DFT results

trigonal ordered In₀.₅Al₀.₅N in No. 156 (fixed InGaN₂ cell) was studied in DFT-PBEsol, where its lowest optical phonon at the zone centre (negative if imaginary) equals 145.9 cm⁻¹.
cubic ordered Al₀.₂₅In₀.₇₅As in No. 215 (fixed AlGa₃As₄ cell) was studied in DFT-PBEsol, where its lowest optical phonon at the zone centre (negative if imaginary) equals -31.25 cm⁻¹.
Within MACE-MPA-0 (machine-learned potential), tetragonal lithium lanthanum gold germanide LiLaAu₄Ge₄ in No. 99 is found to have a lowest optical phonon at the zone centre (negative if imaginary) of 14.59 cm⁻¹.
w-AlN (uniaxially strained by +3.6% along [112̄0]) was studied in DFT-PBE, where its lowest optical phonon at the zone centre (negative if imaginary) equals 236.5 cm⁻¹, its mean electronic relative permittivity equals 4.592 and its long-wavelength refractive index (mean over directions) equals 2.143. Experimentally, unstrained AlN (P63mc) has an electronic permittivity of 4.6. Experimentally, unstrained AlN (wurtzite, P63mc) has a refractive index of 2.15 (300 K, infrared).
Within MEAM (force field), orthorhombic Fe-Co-Ni compound Fe₃Co₂Ni₇ in No. 38 is found to have a lowest optical phonon at the zone centre (negative if imaginary) of 122.2 cm⁻¹.
BaCaRu2O6 in I-42m was studied in MACE-MPA-0 (machine-learned potential), where its lowest optical phonon at the zone centre (negative if imaginary) equals -103.0 cm⁻¹.
Within PET-OMAD-S (machine-learned potential), orthorhombic S1 Se6 Zn7 in No. 44 is found to have a lowest optical phonon at the zone centre (negative if imaginary) of 40.33 cm⁻¹.
tetragonal Fe-Pd-Ni compound FePdNi₂ in No. 123 was studied in PET-OMat-S (machine-learned potential), where its lowest optical phonon at the zone centre (negative if imaginary) equals 145.9 cm⁻¹.
Within DFT-PBEsol, trigonal indium gallium arsenide InGa₅As₆ in No. 156 is found to have a lowest optical phonon at the zone centre (negative if imaginary) of 33.25 cm⁻¹.
orthorhombic ordered Ge₀.₃₇₅Si₀.₆₂₅ in No. 35 was studied in DFT (r2SCAN), where its lowest optical phonon at the zone centre (negative if imaginary) equals 99.49 cm⁻¹.
Co3Cu in P4/mmm was studied in EAM (force field), where its lowest optical phonon at the zone centre (negative if imaginary) equals 137.6 cm⁻¹.
hexagonal Li-Ni-Ga compound LiNiGa in No. 189 was studied in PET-OMat-S (machine-learned potential), where its lowest optical phonon at the zone centre (negative if imaginary) equals -29.75 cm⁻¹.
Sn3Si2GeO12 in P2 (at 2.5 GPa) was studied in DFT (r2SCAN), where its lowest optical phonon at the zone centre (negative if imaginary) equals 59.29 cm⁻¹.
NbCrCSi in P4/mmm was studied in MACE-MPA-0 (machine-learned potential), where its lowest optical phonon at the zone centre (negative if imaginary) equals -177.2 cm⁻¹.
Within rigid-ion Morse (force field), orthorhombic ordered Mg₀.₅Zn₀.₅O in No. 26 (uniaxially strained by -2% along [100]) is found to have a lowest optical phonon at the zone centre (negative if imaginary) of 90.30 cm⁻¹.
An atomically thin sheet of Li1 Sb1 Se2 (ε_biax = +2% in plane) was studied in DFT (LDA), where its lowest optical phonon at the zone centre (negative if imaginary) equals -55.89 cm⁻¹.
HgMgSeTe in P4/mmm was studied in PET-OMat-S (machine-learned potential), where its lowest optical phonon at the zone centre (negative if imaginary) equals -41.82 cm⁻¹.
Mg2ZrTiS6 in R3 (-3% uniaxial strain along [11-20]) was studied in PET-OMAD-S (machine-learned potential), where its lowest optical phonon at the zone centre (negative if imaginary) equals 90.68 cm⁻¹.
Within DFT (r2SCAN), rock-salt NaI (uniaxially strained by -3% along [111]) (remark: doubtful: differences from other cells or methods may come from unequal k-meshes, smearings or other settings) is found to have a lowest optical phonon at the zone centre (negative if imaginary) of 114.6 cm⁻¹.
trigonal As1 Ga3 P2 in No. 156 (fixed Al₃P₂As cell) was studied in DFT (LDA), where its lowest optical phonon at the zone centre (negative if imaginary) equals 63.53 cm⁻¹.
cubic Nb-Co-Pb compound NbCoPb in No. 216 ((110)-plane biaxial strain: +1.5%) was studied in PET-OMAD-S (machine-learned potential), where its lowest optical phonon at the zone centre (negative if imaginary) equals 168.7 cm⁻¹.
Within PET-OMat-S (machine-learned potential), Ru4Ge3C in R3 (+1.5% uniaxial strain along [0001], other dimensions held) is found to have a lowest optical phonon at the zone centre (negative if imaginary) of 111.2 cm⁻¹.
Within MACE-MPA-0 (machine-learned potential), trigonal magnesium cadmium oxide MgCd₂O₃ in No. 164 ((0001)-plane biaxial strain: -2%) is found to have a lowest optical phonon at the zone centre (negative if imaginary) of 90.57 cm⁻¹.
Within DFT-PBEsol, β-Lu₂Si₂O₇ ([100] axis strained by +2.4%, remaining dimensions unchanged) is found to have a lowest optical phonon at the zone centre (negative if imaginary) of 87.95 cm⁻¹, a mean electronic relative permittivity of 3.317 and a long-wavelength refractive index (mean over directions) of 1.821. As measured, Lu2Si2O7 (C2/m) has a refractive index of 1.74 (Ce-doped).